Simulation summary

Within rev-vdW-DF2, Ga2In4Te3Se3 (P3m1) (under 8 GPa) is found to have a mean atomic volume of 26.0 Å³ per atom.